compound & space group & theory & density of states within about 0.2 eV of the Fermi level [states/eV per atom] & mean Fermi velocity [10⁵ m/s] \\
\hline
Cr$_{2}$Tl & I4/mmm, #139 & SCAN & 0.757 & 3.603 \\